* amorphous oxide of Ga and Zn in the atomic ratio 5:1, Ga atom (with a share of the trapped electrons; neighbours O at 1.85, 1.87 and 1.89 Å; nearest metal Ga at 2.39 Å; 3.36 Å from the defect) at interstitial H (charge -1; as a hydroxyl; nearest metals Ga at 2.3 Å, Ga at 2.5 Å, Ga at 2.6 Å, Zn at 2.7 Å and Ga at 2.9 Å): HSE06 ΔSCF on r2SCAN geometries (remark: not checked against measurements; a learned potential made the glass; metals trap two of the electrons; without the cell's charged background, about 0.2 eV higher per unit of positive charge) ΔBE(Ga 2p) relative to the Ga mean in the defect-free film -0.44 eV